First-principles data

According to r2SCAN+rVV10, VWNF5 (space group P4cc) has a calculated Eg of 0.0 eV.